| Formula | Symmetry | Functional | Result |
|---|---|---|---|
| orthorhombic Pd5Mg2Te | Pbam | r2SCAN | interband ε2 (3 eV) 9.5; interband ε2 (5 eV) 5.4 |
| monoclinic Ga4Zn2Ag5 | C2/m | r2SCAN | interband ε2 (0.5 eV) 129; interband ε2 (0.75 eV) 80; interband ε2 (1 eV) 58; interband ε2 (1.25 eV) 41; interband ε2 (1.5 eV) 35; interband ε2 (2 eV) 26 |
| monoclinic GaAgY | C2/m | r2SCAN | interband ε2 (0.5 eV) 52; interband ε2 (0.75 eV) 40; interband ε2 (1 eV) 34; interband ε2 (1.25 eV) 30; interband ε2 (1.5 eV) 20; interband ε2 (2 eV) 13 |
| cubic In2Ir3La5 | I213 | r2SCAN | interband ε2 (3 eV) 17; interband ε2 (5 eV) 10 |
| Sr2Ag4InBi3 | P-4m2 | r2SCAN+rVV10 | interband ε2 (0.5 eV) 51; interband ε2 (0.75 eV) 25; interband ε2 (1 eV) 20; interband ε2 (1.25 eV) 16; interband ε2 (1.5 eV) 14; interband ε2 (2 eV) 13 |
| Sr2HfTaO6 | Fm-3m | r2SCAN | interband ε2 (3 eV) 0.22; interband ε2 (5 eV) 0.17 |
| tetragonal Mg8Sc | I4/mmm | r2SCAN | interband ε2 (0.5 eV) 122; interband ε2 (0.75 eV) 114; interband ε2 (1 eV) 55; interband ε2 (1.25 eV) 36; interband ε2 (1.5 eV) 31; interband ε2 (2 eV) 18 |
| tetragonal BiSn5In4 | P4/mmm | r2SCAN | interband ε2 (3 eV) 8.3; interband ε2 (5 eV) 1.4 |
| orthorhombic Sn4Cu4La3 | Immm | r2SCAN | interband ε2 (3 eV) 15; interband ε2 (5 eV) 10 |
| rhombohedral ZnRh2Sr3 | R-3c | r2SCAN | interband ε2 (3 eV) 7.6; interband ε2 (5 eV) 4.0 |
| orthorhombic In3RhBa | Cmmm | r2SCAN | interband ε2 (0.5 eV) 51; interband ε2 (0.75 eV) 42; interband ε2 (1 eV) 36; interband ε2 (1.25 eV) 27; interband ε2 (1.5 eV) 20; interband ε2 (2 eV) 14 |
| BaMgCu | P-62m | r2SCAN | interband ε2 (3 eV) 6.8; interband ε2 (5 eV) 2.5 |